With PBEsol, we obtain for HfO2: monoclinic HfO2 with 1 O and 3 H added, in charge state −1, structure a6416d an energy referenced to the starting point of -1.51 eV.